DFT results

According to RPBE, the Co monomer at an A step (square microfacet) on Ir(111) (remark: the same calculation in r2SCAN+rVV10 missed its lab check on barriers) has a terrace hopping barrier, upper terrace of 0.207 eV, a migration barrier along the step bottom, by hopping of 0.837 eV, a hopping barrier for interlayer transport down the step, measured from the upper-edge site of 0.312 eV, an excess energy of the hop-down transition state over the terrace-hop transition state of -0.015 eV, an activation energy for step descent via the exchange mechanism, starting at the upper edge of 0.834 eV and an ES barrier for descent by exchange, E_saddle(step) − E_saddle(terrace) of 0.507 eV.

At the HSE06 on r2SCAN geometries level, an O atom (bonded to 3 In and 1 Zn; 3.71 Å from the defect) at interstitial H (charge -1; as a hydroxyl; nearest metals Zn at 2.4 Å, In at 2.4 Å, Zn at 2.4 Å, In at 2.5 Å and Zn at 2.9 Å) in amorphous In-Ga-Zn oxide (In:Ga:Zn = 5:1:6) (remark: such values missed their lab check; a learned potential made the glass; the structure isn't a minimum in HSE06; it may ionize in a larger cell; metals trap two of the electrons, and in HSE06 such forms are almost never as stable as charge +1; the sign means little, as η is near 1) shows a nuclear quadrupole coupling constant C_Q of ¹⁷O of 2.22 MHz.

At the r2SCAN level, O interstitial near the amorphous HfO2/amorphous In2O3 interface (2.4 Å into the amorphous HfO2 from interface 1, bonded to 1 Hf + 2 O at charge +2, bonded to 2 Hf + 2 In at charge -2) (remark: one site in one model; a metastable level in HSE06; the glass itself may hold the carrier; the defect moves or rebonds away from this site; the same calculation in HSE06 missed its lab check) shows a thermodynamic charge-state transition energy (-1/-2) measured from the valence band top of amorphous In2O3 of 0.40 eV.

At the rev-vdW-DF2//r2SCAN+rVV10 level, the reaction PbBr2* → Pb vacancy + PbBr2(g) at a top Pb atom (originally bonded to 7 F) on β-PbF2(111) slab (1.35 nm² cell) (remark: not checked against measurements; may include a rearrangement of the surface; the vacancy's form may be peculiar to r2SCAN+rVV10) shows an energy change on desorption of the etch product of 2.56 eV.